[r2SCAN+SOC] D022 NbAl3 in I4/mmm, Sc substituting for Al (site 2 of 2), 1 in 27: substitution energy = 1.21 eV